amorphous Ga-Zn oxide (Ga:Zn = 1:2), Zn atom (bonded to 4 O; 2.10 Å from the defect) at an O vacancy holding one H (charge +1; as H on metal; the missing O was bonded to 1 Ga and 2 Zn; nearest metals Ga at 1.7 Å, Zn at 2.0 Å, Zn at 2.1 Å, Ga at 3.0 Å and Zn at 3.4 Å) / DFT (r2SCAN) (remark: not checked against measurements; a learned potential made the glass; without the cell's charged background, about 0.2 eV higher per unit of positive charge; with the core hole its sign may differ) / initial-state Zn 1s binding-energy shift (relative to its element's mean in the defect-free film) 0.81 eV / initial-state Zn 1s binding-energy shift (relative to the same atom without the defect) 0.83 eV
non-crystalline Ga-Zn oxide of metal composition Ga:Zn = 1:5, Zn atom (neighbours O at 1.92, 2.00, 2.14 and 2.41 Å; H at 1.61 Å; nearest metal Zn at 2.92 Å; 1.61 Å from the defect) at interstitial H (charge -1; as H on metal; nearest metals Zn at 1.6 Å, Zn at 1.6 Å, Zn at 2.8 Å, Zn at 2.9 Å and Zn at 3.2 Å) / DFT (r2SCAN) (remark: not checked against measurements; a learned potential made the glass; usually not the lowest form at this charge; includes a lasting rearrangement of the glass; without the cell's charged background, about 0.2 eV higher per unit of positive charge; with the core hole its sign may differ) / initial-state Zn 1s binding-energy shift (relative to its element's mean in the defect-free film) 0.06 eV / initial-state Zn 1s binding-energy shift (relative to the same atom without the defect) 0.14 eV
non-crystalline Ga-Zn oxide of metal composition Ga:Zn = 2:1, Zn atom (bonded to 4 O; 3.63 Å from the defect) at an O vacancy (charge 0; the missing O was bonded to 3 Ga; nearest metals Ga at 1.6 Å, Ga at 1.7 Å, Zn at 3.4 Å, Zn at 3.4 Å and Ga at 3.5 Å) / DFT (r2SCAN) (remark: not checked against measurements; a learned potential made the glass; includes a lasting rearrangement of the glass; with the core hole its sign may differ) / initial-state Zn 1s binding-energy shift (relative to its element's mean in the defect-free film) 0.01 eV / initial-state Zn 1s binding-energy shift (relative to the same atom without the defect) 0.18 eV
amorphous InGaZnO4 cooled from the melt at 3 K/ps, Zn atom (bonded to 4 O; 2.48 Å from the defect) at an O vacancy holding two H (charge +2; as one H on metal and a hydroxyl; the missing O was bonded to 2 In and 2 Zn; nearest metals In at 2.1 Å, In at 2.1 Å, Zn at 2.2 Å, Zn at 2.5 Å and Ga at 3.4 Å) / DFT (r2SCAN) (remark: not checked against measurements; a learned potential made the glass; without the cell's charged background, about 0.2 eV higher per unit of positive charge; with the core hole its sign may differ) / initial-state Zn 1s binding-energy shift (relative to its element's mean in the defect-free film) 0.01 eV / initial-state Zn 1s binding-energy shift (relative to the same atom without the defect) 0.35 eV
amorphous In-Zn oxide (In:Zn = 1:5), Zn atom (bonded to 4 O; 2.71 Å from the defect) at an O vacancy with one H 2.6 Å away (charge +1; as H on metal; the missing O was bonded to 1 In and 3 Zn; the metals nearest to the vacant site are Zn at 2.4 Å, Zn at 2.6 Å, Zn at 2.7 Å, In at 2.9 Å and Zn at 3.1 Å) / DFT (r2SCAN) (remark: not checked against measurements; a learned potential made the glass; includes a lasting rearrangement of the glass; without the cell's charged background, about 0.2 eV higher per unit of positive charge; with the core hole its sign may differ) / initial-state Zn 1s binding-energy shift (relative to its element's mean in the defect-free film) 0.67 eV / initial-state Zn 1s binding-energy shift (relative to the same atom without the defect) 0.59 eV
non-crystalline Ga-Zn oxide of metal composition Ga:Zn = 1:1, Zn atom (neighbours O at 1.92, 2.00 and 2.06 Å; H at 1.59 Å; nearest metal Ga at 2.83 Å; 1.59 Å from the defect) at an O vacancy holding two H (charge 0; as two H on metals; the missing O was bonded to 2 Ga and 1 Zn; nearest metals Ga at 1.8 Å, Ga at 1.9 Å, Zn at 2.4 Å, Zn at 2.6 Å and Ga at 3.4 Å) / DFT (r2SCAN) (remark: not checked against measurements; a learned potential made the glass; includes a lasting rearrangement of the glass; with the core hole its sign may differ) / initial-state Zn 1s binding-energy shift (relative to its element's mean in the defect-free film) 0.86 eV / initial-state Zn 1s binding-energy shift (relative to the same atom without the defect) 0.60 eV
In-Ga-Zn oxide (amorphous, 3:1:2 metal atomic ratio), Zn atom (bonded to 4 O; to 5 O without the defect; 2.07 Å from the defect) at an O vacancy holding one H (charge -1; as H on metal; the missing O was bonded to 1 In and 3 Zn; nearest metals Zn at 1.7 Å, Zn at 1.9 Å, In at 2.0 Å, Zn at 2.1 Å and Zn at 3.3 Å) / DFT (r2SCAN) (remark: not checked against measurements; a learned potential made the glass; it may ionize in a larger cell; metals trap two of the electrons, and in HSE06 such forms are almost never as stable as charge +1; without the cell's charged background, about 0.2 eV higher per unit of positive charge; with the core hole its sign may differ) / initial-state Zn 1s binding-energy shift (relative to its element's mean in the defect-free film) 0.49 eV / initial-state Zn 1s binding-energy shift (relative to the same atom without the defect) 0.66 eV
amorphous In-Ga-Zn oxide (In:Ga:Zn = 2:1:3), Zn atom (bonded to 4 O; 2.58 Å from the defect) at an O vacancy (charge +2; the missing O was bonded to 2 In and 2 Zn; nearest metals Zn at 1.8 Å, In at 2.6 Å, Zn at 2.6 Å, In at 2.7 Å and In at 3.4 Å) / DFT (r2SCAN) (remark: not checked against measurements; a learned potential made the glass; includes a lasting rearrangement of the glass; without the cell's charged background, about 0.2 eV higher per unit of positive charge; with the core hole its sign may differ) / initial-state Zn 1s binding-energy shift (relative to its element's mean in the defect-free film) -0.33 eV / initial-state Zn 1s binding-energy shift (relative to the same atom without the defect) -0.22 eV
non-crystalline In-Zn oxide of metal composition In:Zn = 1:3, Zn atom (neighbours O at 2.01, 2.06, 2.10 and 2.25 Å; H at 1.63 Å; nearest metal Zn at 3.14 Å; 1.63 Å from the defect) at an O vacancy with one H 2.1 Å away (charge -1; as H on metal; the missing O was bonded to 2 In and 2 Zn; the metals nearest to the vacant site are Zn at 1.7 Å, In at 2.0 Å, Zn at 2.3 Å, In at 2.6 Å and Zn at 2.6 Å) / DFT (r2SCAN) (remark: not checked against measurements; a learned potential made the glass; it may ionize in a larger cell; metals trap two of the electrons, and in HSE06 such forms are almost never as stable as charge +1; without the cell's charged background, about 0.2 eV higher per unit of positive charge; with the core hole its sign may differ) / initial-state Zn 1s binding-energy shift (relative to its element's mean in the defect-free film) 0.11 eV / initial-state Zn 1s binding-energy shift (relative to the same atom without the defect) -0.04 eV
non-crystalline In-Zn oxide of metal composition In:Zn = 2:1, Zn atom (bonded to 4 O; 2.03 Å from the defect) at an O vacancy (charge +2; the missing O was bonded to 3 In and 1 Zn; nearest metals Zn at 2.0 Å, In at 2.4 Å, In at 2.5 Å, In at 2.6 Å and In at 3.3 Å) / DFT (r2SCAN) (remark: not checked against measurements; a learned potential made the glass; without the cell's charged background, about 0.2 eV higher per unit of positive charge; with the core hole its sign may differ) / initial-state Zn 1s binding-energy shift (relative to its element's mean in the defect-free film) 0.68 eV / initial-state Zn 1s binding-energy shift (relative to the same atom without the defect) 0.58 eV
non-crystalline In-Zn oxide of metal composition In:Zn = 1:1, Zn atom (neighbours O at 1.88, 1.90 and 2.03 Å; H at 1.65 Å; nearest metal Zn at 2.90 Å; 1.65 Å from the defect) at an O vacancy holding one H (charge +1; as H on metal; the missing O was bonded to 1 In and 2 Zn; nearest metals Zn at 1.8 Å, In at 2.1 Å, Zn at 2.4 Å, Zn at 3.4 Å and Zn at 3.5 Å) / DFT (r2SCAN) (remark: not checked against measurements; a learned potential made the glass; the structure isn't a minimum in HSE06; without the cell's charged background, about 0.2 eV higher per unit of positive charge; with the core hole its sign may differ) / initial-state Zn 1s binding-energy shift (relative to its element's mean in the defect-free film) 0.77 eV / initial-state Zn 1s binding-energy shift (relative to the same atom without the defect) 1.07 eV
In-Ga-Zn oxide (amorphous, 1:4:1 metal atomic ratio), Zn atom (bonded to 5 O; to 4 O without the defect; 2.61 Å from the defect) at an O vacancy (charge +2; the missing O was bonded to 1 Ga and 2 Zn; nearest metals Ga at 2.2 Å, Zn at 2.4 Å, Zn at 2.6 Å, Ga at 3.2 Å and Ga at 3.5 Å) / DFT (r2SCAN) (remark: not checked against measurements; a learned potential made the glass; includes a lasting rearrangement of the glass; without the cell's charged background, about 0.2 eV higher per unit of positive charge; with the core hole its sign may differ) / initial-state Zn 1s binding-energy shift (relative to its element's mean in the defect-free film) 0.80 eV / initial-state Zn 1s binding-energy shift (relative to the same atom without the defect) 0.47 eV
In-Ga-Zn oxide (amorphous, 2:1:1 metal atomic ratio), Zn atom (bonded to 4 O; 3.97 Å from the defect) at an O vacancy (charge +2; the missing O was bonded to 3 In and 1 Ga; nearest metals In at 2.2 Å, In at 2.3 Å, Ga at 2.4 Å, In at 2.5 Å and In at 3.3 Å) / DFT (r2SCAN) (remark: not checked against measurements; a learned potential made the glass; without the cell's charged background, about 0.2 eV higher per unit of positive charge; with the core hole its sign may differ) / initial-state Zn 1s binding-energy shift (relative to its element's mean in the defect-free film) -0.56 eV / initial-state Zn 1s binding-energy shift (relative to the same atom without the defect) 0.09 eV
amorphous In-Ga-Zn oxide (In:Ga:Zn = 1:1:4), Zn atom (bonded to 5 O; to 4 O without the defect; 2.55 Å from the defect) at interstitial H (charge -1; as a hydroxyl; nearest metals Zn at 2.3 Å, Zn at 2.5 Å, Zn at 2.5 Å, Zn at 2.6 Å and Zn at 2.9 Å) / DFT (r2SCAN) (remark: not checked against measurements; a learned potential made the glass; metals trap two of the electrons, and in HSE06 such forms are almost never as stable as charge +1; includes a lasting rearrangement of the glass; without the cell's charged background, about 0.2 eV higher per unit of positive charge; with the core hole its sign may differ) / initial-state Zn 1s binding-energy shift (relative to its element's mean in the defect-free film) 0.07 eV / initial-state Zn 1s binding-energy shift (relative to the same atom without the defect) -0.16 eV
amorphous In-Ga-Zn oxide (In:Ga:Zn = 1:3:2), Zn atom (bonded to 4 O; 3.33 Å from the defect) at interstitial H (charge +1; as a hydroxyl; nearest metals Ga at 2.4 Å, Zn at 2.6 Å, In at 3.0 Å, Ga at 3.1 Å and Zn at 3.3 Å) / DFT (r2SCAN) (remark: not checked against measurements; a learned potential made the glass; without the cell's charged background, about 0.2 eV higher per unit of positive charge; with the core hole its sign may differ) / initial-state Zn 1s binding-energy shift (relative to its element's mean in the defect-free film) -0.06 eV / initial-state Zn 1s binding-energy shift (relative to the same atom without the defect) 0.00 eV
In-Ga-Zn oxide (amorphous, 2:1:2 metal atomic ratio), Zn atom (bonded to 4 O; 3.29 Å from the defect) at an O vacancy holding one H (charge +1; as H on metal; the missing O was bonded to 2 Ga and 1 Zn; nearest metals Ga at 1.7 Å, Zn at 2.1 Å, Ga at 2.8 Å, Zn at 2.9 Å and In at 3.4 Å) / DFT (r2SCAN) (remark: not checked against measurements; a learned potential made the glass; includes a lasting rearrangement of the glass; without the cell's charged background, about 0.2 eV higher per unit of positive charge; with the core hole its sign may differ) / initial-state Zn 1s binding-energy shift (relative to its element's mean in the defect-free film) 0.36 eV / initial-state Zn 1s binding-energy shift (relative to the same atom without the defect) 0.04 eV
amorphous In-Ga-Zn oxide (In:Ga:Zn = 1:2:1), Zn atom (bonded to 4 O; 3.72 Å from the defect) at an O vacancy holding two H (charge +2; as one H on metal and a hydroxyl; the missing O was bonded to 1 In, 1 Ga and 1 Zn; nearest metals Zn at 1.9 Å, Ga at 2.1 Å, In at 2.9 Å, Ga at 3.3 Å and Ga at 3.3 Å) / DFT (r2SCAN) (remark: not checked against measurements; a learned potential made the glass; without the cell's charged background, about 0.2 eV higher per unit of positive charge; with the core hole its sign may differ) / initial-state Zn 1s binding-energy shift (relative to its element's mean in the defect-free film) 0.29 eV / initial-state Zn 1s binding-energy shift (relative to the same atom without the defect) -0.03 eV
amorphous In-Ga-Zn oxide (In:Ga:Zn = 5:1:6), Zn atom (bonded to 4 O; 3.71 Å from the defect) at an O vacancy (charge +2; the missing O was bonded to 1 In and 3 Zn; nearest metals Zn at 2.2 Å, In at 2.3 Å, Zn at 2.3 Å, Zn at 2.9 Å and Zn at 3.7 Å) / DFT (r2SCAN) (remark: not checked against measurements; a learned potential made the glass; includes a lasting rearrangement of the glass; without the cell's charged background, about 0.2 eV higher per unit of positive charge; with the core hole its sign may differ) / initial-state Zn 1s binding-energy shift (relative to its element's mean in the defect-free film) 0.07 eV / initial-state Zn 1s binding-energy shift (relative to the same atom without the defect) 0.12 eV
In-Ga-Zn oxide (amorphous, 1:1:2 metal atomic ratio), Zn atom (bonded to 4 O; to 5 O without the defect; 2.40 Å from the defect) at an O vacancy holding one H (charge -1; as H on metal; the missing O was bonded to 1 In, 1 Ga and 1 Zn; nearest metals Ga at 1.7 Å, In at 2.2 Å, Zn at 2.4 Å, Zn at 3.1 Å and Zn at 3.2 Å) / DFT (r2SCAN) (remark: not checked against measurements; a learned potential made the glass; it may ionize in a larger cell; metals trap two of the electrons, and in HSE06 such forms are almost never as stable as charge +1; without the cell's charged background, about 0.2 eV higher per unit of positive charge; with the core hole its sign may differ) / initial-state Zn 1s binding-energy shift (relative to its element's mean in the defect-free film) 0.27 eV / initial-state Zn 1s binding-energy shift (relative to the same atom without the defect) 0.40 eV
amorphous In-Ga-Zn oxide (In:Ga:Zn = 1:3:6), Zn atom (bonded to 4 O; 3.66 Å from the defect) at an O vacancy (charge +2; the missing O was bonded to 1 Ga and 3 Zn; nearest metals Zn at 2.0 Å, Zn at 2.1 Å, Zn at 2.1 Å, Ga at 2.5 Å and Zn at 3.2 Å) / DFT (r2SCAN) (remark: not checked against measurements; a learned potential made the glass; without the cell's charged background, about 0.2 eV higher per unit of positive charge; with the core hole its sign may differ) / initial-state Zn 1s binding-energy shift (relative to its element's mean in the defect-free film) 0.27 eV / initial-state Zn 1s binding-energy shift (relative to the same atom without the defect) -0.10 eV
amorphous In-Ga-Zn oxide (In:Ga:Zn = 3:2:1), Zn atom (bonded to 5 O; 2.48 Å from the defect) at an O vacancy (charge 0; the missing O was bonded to 1 In, 2 Ga and 1 Zn; nearest metals Ga at 1.8 Å, In at 1.8 Å, Zn at 2.5 Å, Ga at 2.5 Å and Ga at 3.5 Å) / DFT (r2SCAN) (remark: not checked against measurements; a learned potential made the glass; with the core hole its sign may differ) / initial-state Zn 1s binding-energy shift (relative to its element's mean in the defect-free film) 0.43 eV / initial-state Zn 1s binding-energy shift (relative to the same atom without the defect) 0.18 eV